Simulation summary

[PET-OMat-S (machine-learned potential)] Ca2CdP2 (P3m1, #156): bulk modulus B_0 = 47 GPa
[DFT-HSE06] K2FeGeTe4 (I-42m, #121), -1% uniaxial strain along [001] (remark: doubtful: the cell isn't fully relaxed): largest single-site spin moment (m_max) = 3.578 Bohr magnetons, strain energy = 0.051 meV per atom, uniaxial stress σ (positive in tension) = -0.461 GPa
[r²SCAN-L] ZrSe (P63/mmc): atomic volume = 20.1 Å3/atom
[HLE17] GaSnIO6 (P312): hole effective mass (harmonic mean over directions) = 0.602 m0
[optB88-vdW] ordered Zr4Al0.5In0.5 (P4/m, #83) (remark: doubtful: it includes the strain energy of another functional's geometry): formation energy referenced to the I4/m phases of Zr4Al and Zr4In = -8.195 meV per atom
[MACE-MPA-0 (machine-learned potential)] NbVRu2 (P4/mmm, #123) (remark: without LO-TO splitting): ω_max(Γ) = 238 1/cm
[PET-MAD-S 1.6 (machine-learned potential)] KMgP (P4/nmm, #129): formation energy = -0.82 eV atom⁻¹
[DFT-r2SCAN] CaCuIn2 (Cmcm, #63), at 1 GPa (remark: without LO-TO splitting): ω_max(Γ) = 191 1/cm
[DD-PBE0] Ba2TiOS3 (Immm, #71), on the lattice of Ba2HfOS3: calculated E_gap = 1.76 eV
[DFT-PBEsol] Ag2CdSiSe3Te (Cm, #8) (remark: doubtful: the gap is so narrow that the bands may be inverted): hole effective mass (harmonic mean over directions) = 0.785 m0
[r²SCAN+SOC] W2AuPd3 (Pmm2, #25): formation energy = 0.07 eV atom⁻¹
[HSE06+D3(BJ)] Zr2PbGeS6Se2 (Cm), +0.5% biaxial strain in the (100) plane: calculated E_gap = 1.11 eV
[AM05] Ba2Au2Sn (Immm), +3% biaxial strain in the (100) plane, other dimensions held: calculated E_gap = 0.00 eV
[DFT-r2SCAN] InBAl3N5 (R3m, #160): lowest zone-center optical phonon frequency (negative if imaginary) = 77.09 1/cm, average ε_∞ = 5.051, directionally averaged long-wavelength refractive index = 2.247
[DFT-PBEsol] Mn2GaSi (Immm, #71): atomic volume = 11.9 Å3/atom
[MACE-MPA-0 (machine-learned potential)] TiVMoPt (F-43m, #216): formation energy = -0.46 eV atom⁻¹
[DFT-r2SCAN] Cs2K2Cu3Ag (Pmm2, #25): formation energy = 0.31 eV atom⁻¹
[rev-vdW-DF2] HfZr2S2Se4 (P3m1, #156), +1.5% biaxial strain in the (0001) plane: calculated lowest direct band-gap energy E_dir = 0.909 eV
[DFT-PBEsol] TiCoGe (P63/mmc, #194): formation energy = -0.62 eV atom⁻¹
[DFT-r2SCAN] Al4N3P (Pm, #6), -1.5% biaxial strain in the (001) plane: atomic volume = 12.2 Å3/atom
[DFT-PBEsol] α-rhombohedral B, +2.25% uniaxial strain along [11-20]: strain energy = 4.451 meV per atom, uniaxial stress σ (positive in tension) = 8.436 GPa
[SevenNet-l3i5 (machine-learned potential)] MgSrZn2O4 (I-42m): atomic volume = 13.3 Å3/atom
[DFT-r2SCAN] Li3PS4 (I-42m, #121), on the lattice of Li3PSe4: static relative permittivity = 13.5
[r²SCAN+rVV10] Y2PtNi (P4/mmm, #123): formation energy = -0.80 eV atom⁻¹